{"formula": "monoclinic K2OHBr", "sg": "#11", "case": "(001) slab, terminated by K over Br, from the bulk band edges", "xc": "r2SCAN", "electron affinity [eV]": 0.46}
{"formula": "hexagonal rubidium magnesium chloride", "sg": "#194", "case": "(10-11) slab, terminated by Rb (out of RbCl) over RbCl3, RbCl and Mg, from the bulk band edges", "xc": "HSE06", "electron affinity [eV]": 0.48}
{"formula": "wurtzstannite CZTS", "case": "(010) slab, terminated by 2 S over 2 Cu, from the bulk band edges", "xc": "r2SCAN", "electron affinity [eV]": 4.69}
{"formula": "calcium-ferrite-type CaCr2O4", "case": "(100) slab, terminated by Ca over O, from the bulk band edges", "xc": "HSE06", "electron affinity [eV]": 0.00}
{"formula": "cubic ordered CdTe0.25Se0.75", "sg": "#215", "case": "(110) slab, terminated by Cd2Se2 over Cd2TeSe, from the bulk band edges", "xc": "HSE06", "electron affinity [eV]": 4.66}
{"formula": "tetragonal MnPr2BaS5", "sg": "#140", "case": "(001) slab, terminated by a half layer of BaMn over 2 S, from the bulk band edges", "xc": "HSE06", "remark": "4f levels left out", "electron affinity [eV]": 1.93}
{"formula": "orthorhombic Sn2Sr3O7", "sg": "#63", "case": "(111) slab, terminated by O over 2 Sr, from the bulk band edges", "xc": "r2SCAN", "electron affinity [eV]": 1.71}
{"formula": "SrVN2", "sg": "P21/c", "case": "(110) surface, ending in half a plane of V2N4 over SrV, from the bulk band edges", "xc": "HSE06", "electron affinity [eV]": 2.07}